DFT results

Compound, Symmetry, System, Method, Remark, Result, observed
K2NiF4-type dibarium stannate, -, "bromine on the oxygen site (Br(O)) (next to 1 Sn), 1 of 20 replaced", DFT-HSE06, -, computed widest gap near the Fermi level 3.547 eV; computed gap between filled and empty levels 0.000 eV, -
gallium orthoniobate (GaNbO4), "I-4, No. 82", "germanium on the gallium site (Ge(Ga)), 1 of 4 replaced", DFT-HSE06, -, computed widest gap near the Fermi level 4.559 eV; computed gap between filled and empty levels 1.242 eV; net spin moment of the cell 1 μB; largest spin moment on one atom 0.286 μB, -
Ga2In3P4Sb, "P1, No. 1", "neutral gallium self-interstitial (Ga(i)), 40-atom host supercell", DFT-HSE06, -, computed widest gap near the Fermi level 1.030 eV; computed gap between filled and empty levels 0.000 eV, -
chalcopyrite silver aluminum ditelluride, -, "titanium on the silver site (Ti(Ag)), 1 of 8 replaced", DD-r2SCANH, "doubtful: the moment doesn't fit the electron count, so bands are partly filled on this k-mesh", computed widest gap near the Fermi level 1.584 eV; computed gap between filled and empty levels 0.000 eV; net spin moment of the cell 2.75 μB; largest spin moment on one atom 1.875 μB, "undoped AgAlTe2 (chalcopyrite, I-42d): band gap = 2.2 eV"
Ti2ZrHf2S10, "P3m1, No. 156", "indium on the titanium site (In(Ti)) (site 1 of 2), 1 of 6 replaced", DFT-HSE06, -, computed widest gap near the Fermi level 0.666 eV; computed gap between filled and empty levels 0.000 eV, -
HgCd7Se7Te, "Cm, No. 8", "neutral selenium vacancy defect (Vac(Se)) (site 7 of 7), 32-atom host supercell", ωB97X, -, computed widest gap near the Fermi level 5.364 eV; computed gap between filled and empty levels 5.364 eV, -
SnGe3Si2N8, "C2/m, No. 12", "neutral germanium vacancy defect (Vac(Ge)) (6-fold site), 28-atom host supercell", DFT-r2SCAN, -, computed widest gap near the Fermi level 0.342 eV; computed gap between filled and empty levels 0.000 eV, -
ZnSiO3, Ibam, "Sn substituting for Zn, 1 in 8", TASK, -, computed widest gap near the Fermi level 4.684 eV; computed gap between filled and empty levels 4.684 eV, -